| Compound | Symmetry | Functional | Lattice parameter a [Å] | b [Å] | c [Å] | Calculated density [g/cm^3] | Average distance from each atom to its closest neighbor [Å] |
|---|---|---|---|---|---|---|---|
| Ta2SnSe4 | Imm2 | r²SCAN | 3.456 | 16.01 | 6.068 | 7.880 | 2.632 |